DFT results

At the vdW-DF2 level, B₂Fe₂N₃Y₃(100) surface (#139) (slab thickness = 3.4 Å) (remark: doubtful: it includes the strain energy of another functional's geometry) shows a surface energy of 1.8 J m-2.
According to LDA, ClHLi₂(112̄0) surface (#166) (slab thickness = 5.0 Å) has a VBM depth below vacuum of 5.2 eV.
According to r2SCAN, the (110) surface of YRhPdZn (F-43m) (11.4 Å film) has a calculated band-gap energy of 0.0 eV.
At the SevenNet-l3i5 (machine-learned potential) level, CoV(110) surface (#221) (slab thickness = 10.1 Å) shows a surface energy of 2.5 J m-2.
According to r2SCAN-L, Cd substituting for Ta in theta-TaN (P-6m2) (1 in 18) (remark: doubtful: it includes the strain energy of another functional's geometry) has a substitution energy of 5.4 eV.
According to PBEsol, a substitutional gadolinium impurity at the barium site (GdBa) (10-fold site) in BaIrO₃ (#15) (1/6 substitution) has a cell parameter a of 5.681 angstrom, a unit-cell parameter b of 9.781 angstrom, a c-axis lattice parameter of 14.26 angstrom, a doped-site bond distance d_avg, averaged over the 10 nearest neighbours of 2.662 angstrom and a per-atom volume change ΔV/V0 of -1.390 %.
According to HSE06, K₂PdS₂(010) surface (#36) (slab thickness = 5.7 Å) has a surface energy of 0.4 J m-2.
According to PBEsol, a substitutional chlorine impurity at the tellurium site (ClTe) (site 5 of 5) in ordered ZnSe₀.₃₇₅Te₀.₆₂₅ (#156) (1/15 substitution) (remark: doubtful) has a substitution energy of 0.3 eV.
According to r2SCAN, a neutral Fe vacancy (6-fold site) in YTi2Fe9 (R-3m) (36-atom cell, from the pure elements) (remark: doubtful: a label or description may not fit the structure that was computed) has a formation enthalpy of 2.1 eV.
At the r2SCAN level, BaCaO₃Pd (#15) shows an average electron effective mass of 0.45 m₀.
According to r2SCAN, a substitutional bismuth impurity at the tin site (BiSn) in a sheet of S₄SnZr (1/6 substitution) has an E_vac − EF of 6.8 eV.
At the HSE06 level, ordered CoSn₀.₅Ge₀.₅(001) surface (#14) (slab thickness = 8.1 Å) shows a calculated band-gap energy of 0.0 eV.